Simulation summary

Formula & Symmetry & System & Theory & Result \\
\hline
Sr$_{4}$NiZn$_{3}$ & Pmm2, orthorhombic & - & PBEsol & mass density 4.40 g cm⁻³; ΔE vs. competing phases 31 meV per atom; N(E$_{F}$) 0.65 per eV per atom \\
Sc2CdGe2 & P4/mbm & (210) surface & r2SCAN & E$_{surf}$ 1.19 J/m^2 \\
ordered Hg$_{0.25}$Zn$_{0.75}$Te & I$\bar{4}$2m, tetragonal & - & HSE06 & calculated VBM–CBM gap 1.56 eV \\
double perovskite Sr$_{2}$CaWO$_{6}$ & P2$_{1}$/c, monoclinic & - & r2SCAN+U, scaled to measurement & E$_{em}$(Mn²⁺) from r²SCAN+U 1.83 eV \\
Sr$_{4}$Hf$_{3}$SnO$_{12}$ & P$\bar{1}$, triclinic & - & r2SCAN & electronic dielectric permittivity ε$_{el}$ (r2SCAN meta-GGA) 4.01 \\
PdSi29N40 & P1 & - & HSE06 & calculated VBM–CBM gap 1.57 eV \\
LiLa2SbO6 & P21/c & - & r2SCAN & bulk modulus K 98 GPa \\
Cu$_{24}$NiSn$_{4}$W$_{3}$S$_{32}$ & I$\bar{4}$2m, tetragonal & - & r2SCAN & formation energy per atom -0.42 eV atom⁻¹ \\
FeAl$_{31}$Bi$_{16}$P$_{16}$ & C2, monoclinic & - & r2SCAN+rVV10 & mass density 4.85 g cm⁻³; ΔE vs. competing phases 108 meV per atom; crystal binding energy relative to isolated atoms 3.68 eV atom⁻¹ \\
ordered Mg$_{0.75}$Cd$_{0.25}$Se & P$\bar{4}$3m, cubic & - & r2SCAN & magnetic moment per atom 0.00 μB per atom \\
Bi$_{25}$GaO$_{39}$ & P1, triclinic & - & HSE06 & calculated VBM–CBM gap 3.42 eV \\
Cd$_{11}$Zn$_{4}$IrTe$_{16}$ & I$\bar{4}$2m, tetragonal & - & r2SCAN+rVV10 & mass density 5.98 g cm⁻³; ΔE vs. competing phases 86 meV per atom; crystal binding energy relative to isolated atoms 2.58 eV atom⁻¹ \\